antipolar orthorhombic Pbca Hf0.5Zr0.5O2 with a lead cation fraction of 3.12% and a compensating oxygen-vacancy concentration of 1.56% of O sites, stress-free, one quasi-random Zr16Hf15PbO63 cell / r²SCAN+rVV10 / average Bader charge of Pb 1.37 e / average Bader charge of Hf 2.73 e / average Bader charge of Zr 2.69 e / average Bader charge of O -1.35 e